Computed values

According to SCAN+rVV10, wurtzite InP (P63mc) (+0.75% uniaxial strain along [1-100]) has a strain energy E<sub>s</sub> of 0.315 meV atom⁻¹ and a uniaxial normal stress (compression negative) of 0.800 GPa.
According to LDA, chalcopyrite CdSnAs2 (I-42d) (+3% uniaxial strain along [110], other dimensions held) has a strain energy E<sub>s</sub> of 7.383 meV atom⁻¹ and a uniaxial normal stress (compression negative) of 2.832 GPa.
According to PET-OMat-S (machine-learned potential), In2Al2As3Sb (R3m) (+1% uniaxial strain along [1-100]) has a strain energy E<sub>s</sub> of 0.574 meV atom⁻¹ and a uniaxial normal stress (compression negative) of 0.659 GPa.
At the CHGNet 0.3.0 (machine-learned potential) level, rock-salt zirconium carbide (under uniaxial strain of +2% in the [111] direction, other dimensions fixed) shows a strain energy E<sub>s</sub> of 4.343 meV atom⁻¹ and a uniaxial normal stress (compression negative) of 5.476 GPa.
At the r²SCAN level, Ge<sub>2</sub>Si<sub>3</sub>Sn (I-4m2) (uniaxially strained by -1.2% along [001]) shows a strain energy E<sub>s</sub> of 1.119 meV atom⁻¹ and a uniaxial normal stress (compression negative) of -1.237 GPa.
At the PET-MAD-S 1.6+D3(BJ) (machine-learned potential) level, tin disulfide (SnS<sub>2</sub>) (R-3m) ((0001) plane strained biaxially by -0.8%) shows a strain energy E<sub>s</sub> of 1.543 meV atom⁻¹ and a mean biaxial stress (tension positive) of -1.365 GPa.
According to GGA-PBEsol, pyrochlore scandium disilicate (Fd-3m) ((111) plane strained biaxially by -1%) has a strain energy E<sub>s</sub> of 2.836 meV atom⁻¹ and a mean biaxial stress (tension positive) of -5.079 GPa.
According to PET-OMAD-S (machine-learned potential), beta-PbO2 (P42/mnm) (+1.2% biaxial strain in the (100) plane) has a strain energy E<sub>s</sub> of 1.382 meV atom⁻¹ and a mean biaxial stress (tension positive) of 1.560 GPa.
At the r²SCAN level, Ga<sub>4</sub>MnRe<sub>3</sub>Si<sub>4</sub> (I4mm) (uniaxially strained by +3% along [110]) shows a strain energy E<sub>s</sub> of 11.60 meV atom⁻¹ and a uniaxial normal stress (compression negative) of 9.195 GPa.
At the OFR2 level, Cd<sub>2</sub>HgMgSe<sub>4</sub> (I-42m) ((001) in-plane biaxial strain of +2.4%, no out-of-plane cell relaxation) shows a strain energy E<sub>s</sub> of 9.360 meV atom⁻¹ and a mean biaxial stress (tension positive) of 2.378 GPa.
At the PBEsol+D3(BJ) level, AgGaTe2 (I-42d) (+3.6% shear strain between [100] and [001]) shows a strain energy E<sub>s</sub> of 2.629 meV atom⁻¹ and a tangential stress of 0.801 GPa.
According to r²SCAN, As<sub>2</sub>BrIZn<sub>4</sub> (I-4) ((100) plane strained biaxially by -1.6%) has a strain energy E<sub>s</sub> of 2.221 meV atom⁻¹ and a mean biaxial stress (tension positive) of -0.865 GPa.
According to GGA-PBEsol, cubic barium zirconate (Pm-3m) (uniaxially strained by -1% along [001]) has a strain energy E<sub>s</sub> of 1.469 meV atom⁻¹ and a uniaxial normal stress (compression negative) of -3.076 GPa.
At the vdW-DF3-opt2 level, Al4P3Sb (Amm2) (+2% uniaxial strain along [100]) shows a strain energy E<sub>s</sub> of 2.956 meV atom⁻¹ and a uniaxial normal stress (compression negative) of 2.083 GPa.
At the LDA level, Cs<sub>2</sub>F<sub>5</sub>Zn (P4/mmm) ((001) plane strained biaxially by +1%) shows a strain energy E<sub>s</sub> of 0.472 meV atom⁻¹ and a mean biaxial stress (tension positive) of 0.386 GPa.
According to r²SCAN+D3(BJ)-ATM, S<sub>3</sub>Se<sub>3</sub>Sn<sub>2</sub>Zr (P3m1) ((0001) in-plane biaxial strain of +1%, no out-of-plane cell relaxation) has a strain energy E<sub>s</sub> of 2.343 meV atom⁻¹ and a mean biaxial stress (tension positive) of 1.480 GPa.